Calculated properties

Calculations on cubic rhodium silicide (111)/fluorite-type mercuric fluoride (111) with r2SCAN+rVV10 with HSE06 band edges (remark: this method failed a lab check: a barrier's change between two metals on one substrate) yield a Schottky barrier height for electrons of 0.0607 eV and a Schottky barrier height for holes of 2.42 eV.
With HSE06 with spin–orbit coupling, we obtain for the Ga0.75In0.25As/In0.6875Al0.1875Ga0.125P heterojunction on a (001) Ga0.75In0.25As substrate a conduction band offset of In0.6875Al0.1875Ga0.125P with respect to Ga0.75In0.25As of 0.459 eV, a valence band offset of Ga0.75In0.25As with respect to In0.6875Al0.1875Ga0.125P of 0.562 eV, a calculated band gap Eg of Ga0.75In0.25As of 0.883 eV and a calculated band gap Eg of In0.6875Al0.1875Ga0.125P of 1.90 eV.
With r2SCAN+rVV10, we obtain for rock-salt potassium iodide (100)/hexagonal potassium arsenide (0001) a work of separation of 0.226 J/m2, a minimum interfacial distance of 3.36 Å and an interface dipole Δ of 0.451 eV.
With r2SCAN+rVV10 with HSE06 band edges, we obtain for Fm-3m SrO(100) on R-3m GeSb2Te4(0001) a valence band offset of SrO with respect to GeSb2Te4 of -0.714 eV and a conduction band offset of SrO with respect to GeSb2Te4 of 3.83 eV.